Calculated properties

Formula; Symmetry; Case; Method; Electron affinity (EA) [eV]
lead zinc sulfide (Pb3Zn2S5); No. 12; (010) face, film thickness 6.1 Å; HSEsol+SOC; 4.36